## BaLaAs₂S₆ (P2₁/c, No. 14)
r2SCAN+rVV10 shifted to the HSE06 gap results
calculated energy difference ΔE (absorption onset minus band gap): 0.57 eV
direct-transition absorption onset at α = 10 × 10⁴ cm⁻¹: 3.30 eV
linear absorption coefficient (direct transitions, 589 nm): 0.00 per μm
ideal solar cell efficiency η (thickness L = 0.5 μm, direct absorption): 4.4 %

## FrFe₂F₆ (I4₁/amd, No. 141)
r2SCAN+U results
mean atomic volume: 16.3 Å^3/atom

## ordered NiSb₀.₇₅As₀.₂₅ (P6̄m2, No. 187)
r²SCAN results
L* value: 80
CIE 1976 a* coordinate: 0.00
b*: 21
C*ab: 21

## CsK₂MnCl₅ (I4/mcm, No. 140)
r2SCAN+U+rVV10 results
NN Mn–Cl separation: 2.35 Å
NN K–Cl separation: 3.08 Å
NN Cs–Cl separation: 3.57 Å

## Rb₂PtH₄ (P4₂/mnm, No. 136)
r²SCAN results
heat of formation: -0.48 eV per atom

## NbVMo₆ (Amm2, No. 38)
r²SCAN results
reflectance at 450 nm: 59 %
reflectance at 550 nm: 60 %
reflectance at 633 nm: 60 %
reflectance at 650 nm: 60 %

## C₁₁H₉N₃ (P1̄, No. 2)
r2SCAN+rVV10 results
avg. Bader vol. (C): 9.5 Å3
avg. Bader vol. (H): 6.1 Å3
avg. Bader vol. (N): 18.9 Å3

## NaMgScCl₆ (P3̄1c, No. 163)
r2SCAN+rVV10 results
pressure coefficient of the band gap dE_g/dP: -28.5 meV/GPa
calculated bandgap volume deformation potential αV: 0.76 eV
calculated logarithmic volume derivative of the minimum direct bandgap: 0.03 eV
bulk modulus: 26.7 GPa

## Nb₄CuSi (P4/mcc, No. 124)
r²SCAN results
shortest Cu–Cu distance: 2.51 Å
shortest Si–Si distance: 2.51 Å
NN Nb–Si separation: 2.65 Å

## Ni₂MnSe₆ (C2/m, No. 12)
HSE06 results
calculated bandgap: 0.00 eV

## Mg₅Rh₃ (I4/mmm, No. 139)
r²SCAN results
ρλ along the worst axis: 15.6 ×10⁻¹⁶ Ω m²

## Sc₂PdGa (Pmma, No. 51)
r²SCAN results
Im ε_inter at ħω = 3 eV: 11
Im ε_inter at ħω = 5 eV: 11

## K₂MgBe₂Se₄ (C2/m, No. 12)
r²SCAN results
electron DOS effective mass: 0.83 m₀
effective conduction band density of states (300 K): 1.9e+19 per cm³
CB1–CB2 separation: 0.12 eV
mh: 0.84 m₀
effective hole mass for density of states calculations: 2.5 m₀
valence band effective density of states Nv at 300 K: 1e+20 per cm³

## Sc4NiGe3 (Pmm2)
r²SCAN results
unscreened intraband plasma energy: 2.85 eV
minimum Drude plasma frequency over polarization directions: 1.80 eV
ħω of the lowest plasmon: 15.55 eV
solar absorptance of an opaque sample: 48 %
light transmittance τv of a 10 nm layer: 33 %
spectral width of the hyperbolic regime: 0.00 eV

## Zr₃Ni₄As₄ (I4̄2m, No. 121)
r²SCAN results
mean atomic volume: 17.4 Å^3/atom

## La4RuCl5 (C2/m)
r2SCAN+rVV10 results
La 5d partial density of states at the Fermi level per eV per La atom: 0.39
La 4f partial density of states at the Fermi level per eV per La atom: 0.035
Ru 4d partial density of states at the Fermi level per eV per Ru atom: 0.12
Cl 3p partial density of states at the Fermi level per eV per Cl atom: 0.010